Computed values

orthorhombic Hf$_{4}$C$_{3}$O in Cmmm, neutral native C interstitial (C$_{i}$), 32-atom cell, from the pure elements by r2SCAN => formation energy 3.74 eV
(110) tetragonal Pt$_{4}$NiAu surface in P4/mmm, 7.8 Å film by r²SCAN+rVV10 => work function 5.49 eV
SrCuGe in P213, (001) surface, 9.7 Å film by r2SCAN => density of states within about 0.2 eV of the Fermi level 0.638 states/eV per atom
tetragonal Ta$_{6}$CrRu in I4/mmm, Fe-for-Ru substitution (Fe$_{Ru}$), 1 in 4 by mBEEF => density of states within about 0.4 eV of the Fermi level 0.721 states/eV per atom
monoclinic GaAl$_{4}$P$_{4}$As in Cm, neutral native Ga interstitial (Ga$_{i}$), 30-atom cell, from the pure elements by LDA => formation energy 3.01 eV
rhombohedral In$_{4}$GaAl$_{3}$Sb$_{8}$ in R3m by HSE06 => computed widest gap near the Fermi level 0.665 eV, computed gap between filled and empty levels 0.665 eV
cubic PdAl in P2$_{1}$3, vanadium-for-Pd substitution, 6.25% V by HSE12s => density of states within about 0.4 eV of the Fermi level 0.197 states/eV per atom, spin polarisation near the Fermi level 5.72 %, net spin moment of the cell 3.016 μB, largest spin moment on one atom 2.562 μB
CdZn2SeTe2 in I-4m2, (100) surface, 8.6 Å film by PBEsol+D3 => ionization energy 5.31 eV
(110) tetragonal MoNiCu$_{2}$ surface in P4mm, 7.3 Å film by PET-OMat-S (machine-learned potential) => surface energy 2.07 J/m²
monoclinic Mn$_{6}$CoNiP$_{8}$ in Cm by PBEsol => computed band gap 0.00 eV
(010) monoclinic AlNbO$_{4}$ surface in C2/c, 10.1 Å film by vdW-DF3-opt2 => electron affinity 4.39 eV
C15 TiCo$_{2}$, Ge-for-Co substitution (Ge$_{Co}$), 1 in 16 by optB86b-vdW (remark: doubtful: it includes the strain energy of another functional's geometry) => substitution energy -0.61 eV
orthorhombic Ba$_{2}$IrO$_{3}$ in Immm by SevenNet-0 (machine-learned potential) => bulk modulus 71 GPa
ScSbO4 in P21/c, (001) surface, 7.9 Å film by LDA => ionization energy 6.86 eV
(11-20) trigonal K$_{6}$O$_{2}$Se surface in P-31m, 13.8 Å film by HSE06 => mean distance to the nearest neighbour 2.610 Å, distance between the film's outermost nuclei 12.59 Å, shortest distance between two atoms 2.405 Å
Nb5W3 in Cmmm by r2SCAN => density 12.37 g/cm³, mean distance to the nearest neighbour 2.793 Å, lattice constant a 9.174 Å, lattice constant b 9.211 Å, lattice constant c 3.228 Å, mean distance from Nb to its 8 nearest neighbours 2.813 Å
tetragonal PdPtCo$_{2}$Ge$_{2}$ in P4mm by HISS => density of states within about 0.4 eV of the Fermi level 0.220 states/eV per atom, spin polarisation near the Fermi level -9.77 %, largest spin moment on one atom 1.594 μB
monoclinic Na$_{2}$LaYTe$_{2}$S$_{2}$ in P2/m by PET-OMat-S (machine-learned potential) => bulk modulus 31 GPa
tetragonal GaSiTe$_{4}$ in I-4, I-for-Te substitution (I$_{Te}$), 1 in 20 by PBEsol => density of states within about 0.4 eV of the Fermi level 0.512 states/eV per atom
VNbO4 in C2/m by LDA => magnetic moment 0.33 μB per atom
orthorhombic NiSeO$_{4}$ in Cmcm, S-for-Se substitution (S$_{Se}$), 1 in 6 by SCAN+rVV10 (remark: doubtful: it includes the strain energy of another functional's geometry) => substitution energy -3.37 eV
rhombohedral B$_{4}$PAs$_{2}$Sb in R3m, neutral B-on-Sb antisite defect (B$_{Sb}$), 32-atom cell, from the pure elements by AM05 (remark: doubtful: it includes the strain energy of another functional's geometry) => formation energy 1.06 eV
Au2AgCuIn in R3m, (11-20) surface, 5.9 Å film by HSE06 (remark: doubtful: it includes the strain energy of another functional's geometry) => surface energy 0.68 J/m²
monoclinic InGa$_{2}$TeSe$_{2}$ in Cm, free-standing 2D crystal, 1 layer by vdW-DF-cx (remark: doubtful) => ionization energy 5.24 eV